Calculated properties

Q: What does BEEF-vdW on rescaled rev-vdW-DF2 geometries give for one nickel atom incorporated on the cobalt sublattice of CoSi2 at 3.8 Å below the Co/Si-terminated (110) face (remark: the same calculation in rev-vdW-DF2 missed its lab check on pure metals)?
A: The substitution energy (Ni taken from ferromagnetic solid Ni, Co returned to ferromagnetic solid Co) is 0.05 eV.